DFT results

transition state of the gas-phase ligand exchange TaI5 + Al(N(CH3)2)3 → Ta(N(CH3)2)I4 + Al(N(CH3)2)2I, reaction step 2 of 2 on the singlet potential energy surface | ωB97X-D3(BJ) | Ta-I distance (bond that the reaction breaks): 2.99 Å | Ta-I Mayer bond order (bond that the reaction breaks): 0.53 | Al-N distance (bond that the reaction breaks): 3.03 Å | Al-N Mayer bond order (bond that the reaction breaks): 0.05 | Ta-N distance (bond that the reaction forms): 1.98 Å | Ta-N Mayer bond order (bond that the reaction forms): 1.18
reactant-side complex along the gas-phase abstraction path from TaI₅ + GeH₃ to TaI₄ + GeH₃I, multiplicity = 2 | ωB97X-D3(BJ) | Ta-I distance (bond that the reaction breaks): 2.68 Å | Ta-I Mayer bond order (bond that the reaction breaks): 1.14 | Ge-I distance (bond that the reaction forms): 3.47 Å | Ge-I Mayer bond order (bond that the reaction forms): 0.09
gas-phase reaction CpTa(CO)4 + HI → TaI(CO)₄ + C5H6 | ωB97X-D3(BJ) | Ta-I distance (new bond in the first product): 2.63 Å | Ta-I Mayer bond order (new bond in the first product): 1.16 | Hirshfeld charge on the Ta in the first product: 0.25 e | H-C distance (new bond in the second product): 1.11 Å | H-C Mayer bond order (new bond in the second product): 0.92